Within rev-vdW-DF2, the reaction 3/4 NiSi(s) + SiH3Cl(g) → 3/4 NiSi2(s) + 1/4 SiCl4(g) + 3/2 H2(g) (remark: not checked against measurements) is found to have an electronic reaction energy of -0.20 eV, a reaction free energy with each gas at 1 bar (200 °C) of -0.54 eV, a reaction free energy with each gas at 1 bar (300 °C) of -0.60 eV and a reaction free energy with each gas at 1 bar (400 °C) of -0.66 eV.

Within transition-state theory on HSE06-D3(BJ)//r2SCAN+rVV10, HfCl4 adsorbed on a full inhibitor layer of methanesulfonic acid (bound by MeSO3H + OH* → CH3SO3* + H2O; 4.2 per nm²), less one molecule per cell, on amorphous HfO2 surface bearing 6.7 OH groups per nm² (1.19 nm² cell, gas at 10 Pa) (remark: not checked against measurements; one patch of a glass that a learned potential made; the reference layer relaxed to a lower form; with estimated vibrations) is found to have a log10 of the equilibrium fractional coverage by the intact molecule, ignoring reactions (250 °C) of -1.0.

Within r2SCAN with semicore states, the 24 Ga atoms in melt-quenched amorphous InGaZnO4 (quench rate 3 K/ps) (defect-free, quenched sample 4) (remark: such values missed their lab check; a learned potential made the glass) is found to have a mean size of the quadrupole coupling C_Q of ⁷¹Ga (over all) of 17.7 MHz, a mean size of the quadrupole coupling C_Q of ⁷¹Ga (over the 17 bonded to 4 O) of 18.5 MHz and a mean size of the quadrupole coupling C_Q of ⁷¹Ga (over the 7 bonded to 5 O) of 15.7 MHz.

Iridium at the silicon position in quartz (SiO2) in No. 154 (charge 0, spin 3/2, about C1 symmetry, nucleus: O with 1 Si at 1.61 Å and 1 Ir at 1.84 Å, 1.84 Å from the atom with the most spin) was studied in r2SCAN on HSE06 geometries (remark: in a test radical the isotropic part was over 25% off the all-electron value), where its isotropic ¹⁷O hyperfine coupling a equals -14.7 MHz and its axial ¹⁷O hyperfine coupling b (A∥ = a + 2b) equals 7.36 MHz.

a 3-monolayer-thick WS2 film stacked AbA/BcB/CbC from bottom to top (sites lettered from the bottom, anions in capitals) was studied in optB86b-vdW (remark: not checked against measurements), where its mean electrostatic potential at layer 2's atoms minus layer 1's (from the bottom) equals -49.6 mV and its mean electrostatic potential at layer 3's atoms minus layer 2's (from the bottom) equals -7.8 mV.

Within HSE06, a nitrogen vacancy defect in gallium nitride GaN (charge +2, spin 1/2, about C3v symmetry, nucleus: N with 4 Ga at 1.88 to 2.00 Å, 3.3 Å from the atom with the most spin, mean of 3 alike) (remark: this charge is never the stable one) is found to have an isotropic ¹⁴N hyperfine coupling a of 3.11 MHz, an axial ¹⁴N hyperfine coupling b (A∥ = a + 2b) of 1.11 MHz, a quadrupole coupling eQVzz/h of ¹⁴N of 0.64 MHz, a field-gradient asymmetry η of 0.67, a net spin on the atom (in its Voronoi cell) of 0.021 electrons and a net s spin on the atom (in its PAW sphere) of 0.001 electrons.

Bis(ethylcyclopentadienyl)ruthenium adsorbed on a full inhibitor layer of (dimethylamino)trimethylsilane (bound by SiMe3(NMe2) + H* → SiC3H9* + C2H7N; 2.0 per nm²), less one molecule per cell, on OH- and NH-terminated β-Si3N4(0001) (6.0 OH/nm², 6.0 NH/nm²) (1.50 nm² cell, gas at 10 Pa) was studied in transition-state theory on ωB97M-V//r2SCAN+rVV10 (remark: not checked against measurements; the slab has a lower form; with estimated vibrations), where its log10 of the equilibrium fractional coverage by the intact molecule, ignoring reactions (250 °C) equals -3.3.

the elementary step Si3H8* + * → SiH3SiHSiH3* + H* on tetragonal MoSi2(112) with Si termination was studied in harmonic transition-state theory on RPBE//rev-vdW-DF2 (remark: the reactant is unbound in this method, so this means little), where its log10 of the forward rate constant in s⁻¹ (200 °C) equals 8.1, its log10 of the forward rate constant in s⁻¹ (300 °C) equals 8.8 and its log10 of the forward rate constant in s⁻¹ (400 °C) equals 9.3.

Within r2SCAN + transition-state theory, a-Ga-Zn-O (Ga:Zn = 1:5) containing an H_i defect (mean over samples) (remark: a learned potential made the glass; the activation energy is too high, to judge by measurements) is found to have a log10 of the defect's diffusivity in cm²/s (charge +1, at 100 °C) of -17.0, a log10 of the defect's diffusivity in cm²/s (charge +1, at 200 °C) of -13.6, a log10 of the defect's diffusivity in cm²/s (charge +1, at 300 °C) of -11.5 and a log10 of the defect's diffusivity in cm²/s (charge +1, at 400 °C) of -10.0.

Within PBEsol ΔSCF on r2SCAN+rVV10 geometries, an O atom (in CO; bonded to C, and to W of the surface) of the adsorbed product of the step Ru(dmbd)(CO)3 → Ru(dmbd)(CO)2* + CO* (dmbd = 2,3-dimethylbutadiene) on W(110) (clean surface) (coverage 0.88 per nm²) (remark: its lab check passed, but had no case like this; the product may have lower forms) is found to have a core-level O 1s binding energy (from the Fermi level, calibrated to one measured line) of 531.25 eV.

the reaction NHNH* → NHN* + H* on Ru(10-11) was studied in rev-vdW-DF2, where its N-H distance in the transition state (breaking bond) equals 1.49 Å, its magnitude of the transition state's imaginary frequency (rigid slab) equals 1131 cm-1, its net Bader charge on the adsorbate in the transition state equals -0.73 e and its zero-point correction to the forward barrier equals -0.19 eV.

Interstitial P in anatase TiO2 in I41/amd was studied in r2SCAN, where its Bader charge of the P atom (defect charge +5) equals 3.86 e.

An O atom (bonded to 3 In; 3.93 Å from the defect) at interstitial H (charge -1; as H on metal; nearest metals In at 1.9 Å, In at 2.2 Å, In at 2.5 Å, In at 3.4 Å and In at 3.6 Å) in amorphous In-Ga-Zn oxide (In:Ga:Zn = 10:1:1) was studied in HSE06 on r2SCAN geometries (remark: such values missed their lab check; a learned potential made the glass; usually not the lowest form at this charge; includes a lasting rearrangement of the glass), where its quadrupole coupling C_Q of ¹⁷O equals 4.23 MHz.

Within DD-r2SCAN, the boron self-interstitial in c-BN (in its lowest form at each charge) (remark: not checked against measurements) is found to have a lowest principal value of the elastic dipole (positive if it expands the crystal) (charge 0) of 20.6 eV, a middle principal value of the elastic dipole (positive if it expands the crystal) (charge 0) of 29.6 eV and a highest principal value of the elastic dipole (positive if it expands the crystal) (charge 0) of 45.3 eV.

Within LDA, monoclinic ZrO2, space group P21/c (clamped to the polar phase's (001) plane at +1% biaxial strain, in its own lowest orientation) (remark: not checked against measurements) is found to have a mean static permittivity (at fixed strain) of 20.1, a static permittivity normal to the film (at fixed strain, with its long axis along the film's normal and its twofold axis in the film's plane) of 16.4, a mean optical permittivity of 5.33, a lowest principal static permittivity (at fixed strain) of 16.2, a middle principal static permittivity (at fixed strain) of 21.4 and a highest principal static permittivity (at fixed strain) of 22.8.

Tungsten at the aluminum position in aluminum arsenide AlAs was studied in DD-RSH-CAM, where its emission width at 300 K (hole capture at charge 0) equals 0.27 eV.

Within harmonic transition-state theory on rev-vdW-DF2, the reaction CH3CHC* → CH2CHC* + H* on N/Ti-terminated TiN(100) (remark: this method missed its lab check on barriers) is found to have a log10 of the forward rate constant in s⁻¹ (200 °C) of 0.9, a log10 of the forward rate constant in s⁻¹ (300 °C) of 2.8, a log10 of the forward rate constant in s⁻¹ (400 °C) of 4.2 and a log10 of the backward rate constant in s⁻¹ (300 °C, per site at unit coverages) of 10.0.

Within PBE0-D3(BJ), the gas-phase reaction SnCl3(NHEt) → SnHCl3 + HN=CHMe (remark: not checked against measurements) is found to have a reaction enthalpy at 298 K of 102.7 kJ/mol and a reaction entropy at 298 K and 1 bar of 162 J/(mol K).

the reaction IrO(MeCp)* → Ir(MeCp)* + O* on Ir(211) was studied in rev-vdW-DF2, where its Ir-O distance in the transition state (breaking bond) equals 2.44 Å, its magnitude of the transition state's imaginary frequency (rigid slab) equals 165 cm-1, its net Bader charge on the adsorbate in the transition state equals -0.65 e and its zero-point correction to the forward barrier equals -0.03 eV.

Within r2SCAN, a Ga atom (bonded to 4 O; 3.51 Å from the defect) at an O vacancy (charge +2; the missing O was bonded to 3 In and 1 Ga; nearest metals In at 2.1 Å, Ga at 2.1 Å, In at 2.4 Å, In at 2.7 Å and Ga at 3.1 Å) in amorphous oxide of In and Ga in the atomic ratio 2:1 (remark: not checked against measurements; a learned potential made the glass; without the cell's charged background, about 0.2 eV higher per unit of positive charge; with the core hole its sign may differ) is found to have an initial-state Ga 1s binding-energy shift (relative to its element's mean in the defect-free film) of 0.67 eV and an initial-state Ga 1s binding-energy shift (relative to the same atom without the defect) of 0.58 eV.

A substrate-free layer, 1.12 nm thick, parallel to the (110) plane of Mo in No. 229 (5 atomic layers, with 7.1 N atoms/nm² adsorbed in an ordered layer on the top face, 300 K, current along [1-1-1]) was studied in PBEsol on rescaled r2SCAN geometries (remark: not checked against measurements), where its ballistic conductance per width equals 14.1 G₀/nm, its ballistic conductance per cross-sectional area equals 0.987 ×10¹⁵ S/m², its ratio to the bulk's ballistic conductance per area equals 0.764, its ratio to the bulk's conductivity (at the same constant relaxation time) equals 0.526 and its ratio to the clean film's ballistic conductance (along the same crystal direction) equals 0.694.

Within HSE06 ΔSCF on r2SCAN+rVV10 geometries, a surface O atom (bonded to H and Al, and to Si of the adsorbate; 0.1 Å below the adsorbate-free surface's top heavy atom) beside intact adsorbed Si2Cl6 on amorphous Al2O3 bearing 7.2 OH groups per square nanometer (coverage 0.90 per nm²) (remark: its lab check passed, but had no case like this; one small patch, and a learned potential made the glass; the surface is metastable, as it has a lower form; a bond of the surface opens) is found to have a core-level O 1s binding energy (from the vacuum level of the adsorbate-free surface, calibrated to one measured line) of 538.73 eV and a core-level O 1s binding-energy shift (relative to the substrate's own line) of 2.74 eV.

gaseous IrCp(N2) (name: (cyclopentadienyl)(dinitrogen)iridium) was studied in ωB97M-V//ωB97X-D3(BJ), where its Ir 5d share of the orbital emptied by vertical ionization equals 35 %, its C 2p share of the orbital emptied by vertical ionization equals 31 %, its Ir 6s share of the orbital emptied by vertical ionization equals 24 %, its N 2p share of the orbital emptied by vertical ionization equals 5 %, its share of the orbital emptied by vertical ionization that lies outside the free atoms' occupied shells equals 5 % and its root-mean-square radius of the orbital emptied by vertical ionization equals 1.9 Å.

Within RPBE//rev-vdW-DF2, PF3 on Rh(111) (1.01 nm² cell) (remark: a forced packing, past saturation) is found to have a mean adsorption energy per adsorbate (negative if bound) (7.0 per nm²) of 0.07 eV.